Calculated properties

* InGaZnO4 (R3m) with Ta on 11.1% of the Ga sites (1.4×10²¹ cm⁻³), crystal with Ga and Zn in separate layers, periodic array of neutral dopants, at the undoped r2SCAN lattice, site symmetry m, no spin-orbit coupling: HSE06 on r2SCAN geometries (remark: not checked against measurements; another form is close in energy, and other methods may prefer it) mean height above the valence-band top of the Ta d level resonant with the conduction band 5.57 eV, minimum energy E$_{min}$ of the Ta d-derived band in the CB (vs. VBM) 5.25 eV, upper limit of the conduction-band Ta d level above the valence band maximum (VBM) 5.97 eV, occupancy of the Ta d level in the conduction band 0.0 %, Ta contribution to the Ta d-derived level in the conduction band 60 %